DFT results

At the r2SCAN level, a neutral Ge vacancy in TaGe2 (P3212) (27-atom cell, Ta-rich) shows an E_f of 0.78 eV. At the AM05 level, a neutral vacant Mo site (Va_Mo) (site 1 of 2) in MoWN₂ (P3m1) (32-atom supercell, referenced to the pure elements) (remark: doubtful: it includes the strain energy of another functional's geometry) shows an E_f of 0.91 eV. At the rev-vdW-DF2 level, a neutral W-on-Se antisite (W_Se) (next to 3 W) in MoWSe₂Te₂ (P3m1) (24-atom supercell, referenced to the pure elements) shows an E_f of 5.14 eV. According to SevenNet-0 (machine-learned potential), a neutral O vacancy (site 6 of 6) in Hf3ZrO8 (Pmm2) (24-atom cell, from the pure elements) has an E_f of 6.28 eV. According to PET-OMat-S (machine-learned potential), a neutral As-on-Nb antisite (As_Nb) in NbAs₂ (C2/m) (36-atom supercell, As-rich conditions) has an E_f of 1.68 eV. At the PBE level, a neutral vacant Ti site (Va_Ti) in TiZrO₄ (I4̄m2) (30-atom supercell, referenced to the pure elements) shows an E_f of 14.90 eV. According to PET-OMat-S (machine-learned potential), a neutral vacant Ti site (Va_Ti) in HfTiCN (R3m) (28-atom supercell, referenced to the pure elements) has an E_f of 5.23 eV. At the rev-vdW-DF2 level, a neutral vacant Te site (Va_Te) (next to 6 Bi) in GeBi₂Sb₂Te₇ (P3̄m1) (36-atom supercell, referenced to the pure elements) (remark: doubtful) shows an E_f of 1.99 eV. At the LDA level, a neutral N vacancy (next to 3 Si) in Ge3Si3N8 (R3) (28-atom cell, from the pure elements) (remark: doubtful: it includes the strain energy of another functional's geometry) shows an E_f of 6.09 eV. According to PBE+D3(BJ), a neutral vacant S site (Va_S) (site 4 of 4) in WSSe (Pm) (24-atom supercell, referenced to the pure elements) has an E_f of 3.67 eV. At the MACE-MPA-0 (machine-learned potential) level, a neutral vacant Sb site (Va_Sb) (site 1 of 2) in In₃PSb₂ (P3m1) (24-atom supercell, referenced to the pure elements) shows an E_f of 1.66 eV. At the r²SCAN+rVV10 level, a neutral vacant Fe site (Va_Fe) in CdI2-type FeI₂ (24-atom supercell, I-rich conditions) (remark: doubtful: it includes the strain energy of another functional's geometry) shows an E_f of -1.33 eV. According to PET-OMat-S (machine-learned potential), a neutral vacant P site (Va_P) in CuAu-ordered Ga₂PAs (P4̄m2) (32-atom supercell, referenced to the pure elements) has an E_f of 3.14 eV. At the r²SCAN+rVV10 level, a neutral vacant Al site (Va_Al) in Al₂Ni (P3̄m1) (27-atom supercell, Ni-rich conditions) (remark: doubtful: it includes the strain energy of another functional's geometry) shows an E_f of 1.35 eV. According to PBE, a neutral vacant Sn site (Va_Sn) in half-Heusler SnPtTi (F4̄3m) (24-atom supercell, referenced to the pure elements) has an E_f of 4.01 eV. At the PBEsol level, the neutral Ge self-interstitial (Geᵢ) in SnSi₄C₂Ge₃ (Cm) (30-atom supercell, referenced to the pure elements) shows an E_f of 1.90 eV. According to PBEsol, a neutral vacant Si site (Va_Si) (site 13 of 15) in GeSi₁₅ (P3m1) (48-atom supercell, Ge-rich conditions) (remark: doubtful) has an E_f of 3.20 eV. According to PBEsol, a neutral vacant Nb site (Va_Nb) in CoNb₄P (P4/mcc) (24-atom supercell, referenced to the pure elements) (remark: doubtful: it includes the strain energy of another functional's geometry) has an E_f of 3.46 eV. According to PBE+D3(BJ), a neutral vacant S site (Va_S) (next to 3 Hf) in SnHfS₂Se₂ (P3m1) (24-atom supercell, referenced to the pure elements) has an E_f of 4.33 eV. According to PET-OMAD-S (machine-learned potential), a neutral P vacancy (site 2 of 2) in In3Al3P2Sb4 (P3m1) (36-atom cell, from the pure elements) has an E_f of 2.41 eV. According to PBEsol, a neutral vacant N site (Va_N) (next to 3 In and 3 Sc) in AlScInN₃ (P3m1) (24-atom supercell, referenced to the pure elements) has an E_f of 2.84 eV. According to r²SCAN+D3(BJ)-ATM, a neutral Zr-on-Ru antisite (Zr_Ru) in CsCl-type RuZr (32-atom supercell, Zr-rich conditions) (remark: doubtful: it includes the strain energy of another functional's geometry) has an E_f of 1.45 eV. According to MACE-MPA-0+D3(BJ) (machine-learned potential), a neutral vacant O site (Va_O) (site 2 of 6) in Zn₅CaO₆ (P3m1) (36-atom supercell, referenced to the pure elements) has an E_f of 4.46 eV. At the r2SCAN level, a neutral vacant Na site (Va_Na) in alpha-MoNa₂O₄ (28-atom supercell, referenced to the pure elements) shows an E_f of 5.57 eV.